First-principles data

crystal; symmetry; method; calculated bandgap energy [eV]
NaAgCl2; Amm2; DFT-PBE; 1.69